Simulation summary

amorphous In-Ga-Zn oxide (In:Ga:Zn = 4:2:3), Zn atom (bonded to 4 O; 3.63 Å from the defect) at an O vacancy holding one H (charge +1; as H on metal; the missing O was bonded to 3 In and 1 Zn; nearest metals In at 2.1 Å, In at 2.3 Å, Zn at 2.3 Å, In at 2.4 Å and Zn at 3.2 Å) by DFT-r2SCAN (remark: not checked against measurements; a learned potential made the glass; without the cell's charged background, about 0.2 eV higher per unit of positive charge; with the core hole its sign may differ) -> initial-state Zn 1s core-level shift (CLS) from the mean Zn binding energy in the defect-free film 0.32 eV, initial-state ΔBE(Zn 1s) vs. the same atom without the defect 0.03 eV